First-principles data

We ran r2SCAN+rVV10//rev-vdW-DF2 on the reaction Ir(CH2CHCH2)(CO)3* → Ir(CH2CCH2)(CO)3* + H* on Ir(211) precovered with 2.2 CH2CHCH2 per nm² (1.82 nm² cell) (remark: the same calculation in rev-vdW-DF2 missed its lab check on clean surfaces' barriers; it may split as it lands) and found that its activation barrier from the adsorbed reactant is 0.19 eV.
We ran r2SCAN+rVV10//rev-vdW-DF2 on the loss of one O atom from adsorbed CCCHO to the Rh(100) surface, leaving CHCC* and O* (remark: the same calculation in rev-vdW-DF2 missed its lab check) and found that its activation barrier from the adsorbed reactant is 1.38 eV.
We ran rev-vdW-DF2 on the reaction MoCp2Cl2* → Mo(cyclo[CCHCHCHCH])CpCl2* + H* on Mo(110) precovered with 3.4 C2H5 per nm² (cell cross-section 1.75 nm^2) (remark: this method missed its lab check on clean surfaces' barriers; an adsorbed state may be short-lived; it may split as it lands; further bonds break past the saddle) and found that its activation barrier from the adsorbed reactant is 0.01 eV.